First-principles data

SnTe (110) covered by InAs (110)
functional: r2SCAN+rVV10
work of separation (WoS): 0.765 J/m²
d_min (film–substrate): 2.91 Å
interface dipole Δ: 0.000567 eV

KCl (100)/hexagonal MoTe₂ (0001) interface
functional: r2SCAN+rVV10 with HSE06 band edges
band offset VBM(KCl) − VBM(MoTe₂): -2.25 eV
band offset CBM(KCl) − CBM(MoTe₂): 3.13 eV

MgF₂ (100)/RuSi (100) interface
functional: r2SCAN+rVV10 with HSE06 band edges
band offset VBM(MgF₂) − VBM(RuSi): -6.36 eV
band offset CBM(MgF₂) − CBM(RuSi): 2.58 eV

NdS₂ (100) covered by PrPt₂ (100)
functional: r2SCAN+rVV10
d_min (film–substrate): 2.44 Å
interface dipole Δ: -0.478 eV

Sr₃GaN₃ (0001) covered by tetragonal ZrO₂ (101)
functional: r2SCAN+rVV10
work of separation (WoS): 1.98 J/m²
d_min (film–substrate): 2.09 Å
interface dipole Δ: 2.13 eV

RbLaO₂ (0001) covered by RbPrSe₂ (0001)
functional: r2SCAN+rVV10
work of separation (WoS): 0.955 J/m²
d_min (film–substrate): 2.68 Å
interface dipole Δ: 0.358 eV

Zr₄N₃ [C2/m]
functional: DFT-r2SCAN
total magnetic moment per atom: 0.00 μ_B/atom

GaAs (110)/RbNdO₂ (101̄4) interface
functional: r2SCAN+rVV10 with HSE06 band edges
remark: 4f levels left out
band offset VBM(GaAs) − VBM(RbNdO₂): 1.82 eV
band offset CBM(GaAs) − CBM(RbNdO₂): -1.66 eV